- In-site Al near the a-HfO2/a-In2O3 interface, within non-crystalline In2O3, 3.0 Å from interface no. 1: r2SCAN (remark: one site in one model; the glass itself may hold the carrier; the same calculation in HSE06 missed its lab check) (+2/0) charge transition level above the VBM of amorphous In2O3 0.74 eV
- phosphosilicate glass (PSG) with P:Si = 1:8 (Si32P4O74 model), one HCl molecule, at one supercell's bottleneck, ringed by 8 Si, 2 P and 10 O atoms and centred 2.03 Å from the nearest atom of the empty host, with a closest H–O contact of 1.36 Å: transition-state theory on r²SCAN+rVV10 (remark: not checked against measurements; the glass is a bond-switching model; for the intact gas, which may also react with the glass; uncertain by an order of magnitude or more; a real film may be far more permeable) log10(P in mol/m/s/Pa) for the given cell, dilute-gas regime, 200 °C -21.9, log10(P in mol/m/s/Pa) for the given cell, dilute-gas regime, 400 °C -20.1, log10(P in mol/m/s/Pa) for the given cell, dilute-gas regime, 900 °C -18.2
- interstitial H in amorphous In-Ga-Zn oxide (In:Ga:Zn = 2:3:1), 174-atom sample no. 6: HISS (remark: a learned potential made the glass; not checked against measurements) level depth E_C − ε(+1/-1) with each charge at its own most stable site (charge -1 limited to the hydride form) -0.25 eV, energy separation E_C − E_T for the +1/-1 transition between the lowest-energy sites of the two charge states 0.12 eV
- amorphous In2O3, O atom (bonded to 3 In; 1.78 Å from the defect) at interstitial H (charge -1; as a hydroxyl; nearest metals In at 2.9 Å, In at 2.9 Å, In at 2.9 Å, In at 3.0 Å and In at 3.0 Å): LAK on r²SCAN geometries (remark: such values missed their lab check; a learned potential made the glass; it may ionize in a larger cell; metals trap two of the electrons, and in HSE06 such forms are almost never as stable as charge +1; includes a lasting rearrangement of the glass) NQCC C_Q for ¹⁷O 2.38 MHz
- reaction SiHCl3(g) + SiH4(g) → SiH3SiHCl2(g) + HCl(g): PW6B95-D3(BJ)//ωB97X-D3(BJ) (remark: not checked against measurements) heat of reaction ΔH at 298 K 94.2 kJ mol⁻¹
- amorphous Ga-Zn oxide (Ga:Zn = 1:5), Zn atom (neighbours O at 1.93, 1.95, 1.96 and 2.02 Å; nearest metal Ga at 2.93 Å; 2.79 Å from the defect) at an O vacancy (charge +1; the missing O was bonded to 1 Ga and 2 Zn; nearest metals Ga at 1.8 Å, Zn at 2.0 Å, Zn at 2.7 Å, Zn at 2.8 Å and Zn at 2.8 Å): r2SCAN (remark: a learned potential made the glass; this form is never the stable one in HSE06) s-like net spin within the atom's PAW radius -0.003 electrons, atomic p spin population (PAW sphere) -0.003 electrons, d-projected spin population within the atomic PAW sphere 0.003 electrons
- otherwise clean Si(001)-(2×1) surface, reaction PH* → P* + H* (decomposition of an adsorbed fragment; the group's H moves to a surface Si atom that is two bonds from its site) bridging the two atoms of one dimer (Si and Si), 2.36 nm² slab cell: transition-state theory on r²SCAN+rVV10 (remark: this method missed its lab check on barriers; the path was followed in a higher electronic state) log10 of the rate constant in s⁻¹ at 400 °C 6.6, log10 of the rate constant in s⁻¹ at 600 °C 8.0, log10 of the rate constant in s⁻¹ at 800 °C 8.9, log10 of the rate constant in s⁻¹ at 1000 °C 9.6
- reaction C2H2* → 2 CH* on Si-terminated tetragonal WSi2(112): harmonic transition-state theory on RPBE//rev-vdW-DF2 (remark: the surface itself rearranges) base-10 logarithm of the forward reaction rate constant in s⁻¹ at 200 °C 3.0, base-10 logarithm of the forward reaction rate constant in s⁻¹ at 300 °C 4.8, base-10 logarithm of the forward reaction rate constant in s⁻¹ at 400 °C 6.1, log10 of the backward rate constant in site⁻¹ s⁻¹ at 300 °C and unit coverages -1.4, log10 of the reactive sticking probability at 300 °C -0.1